DFT results

With OFR2, we obtain for Y8Bi2TeS5 [Immm, No. 71] a density of electronic states g(E) within roughly 0.4 eV on either side of the Fermi level of 0.419 states/eV per atom. Calculations on a Fe atom occupying a Rh lattice site (Fe_Rh) in HfZrMoRh [F-43m, No. 216] (substitution level 1/8) with MACE-MPA-0 (machine-learned potential) yield a substitution energy E_sub of 1.75 eV. Calculations on Ti5CuSb2 [I4/mcm, No. 140] with HSE06 yield a density of electronic states g(E) within roughly 0.4 eV on either side of the Fermi level of 0.668 states/eV per atom. Calculations on the (001) surface of Na2ThAg2Se4 [C2/m] (20.8 Å film) with HSE06 yield a mean distance to the closest neighbouring atom of 2.770 Å, a slab thickness d between the centres of the outermost atoms of 18.82 Å and a shortest interatomic distance d_min of 2.605 Å.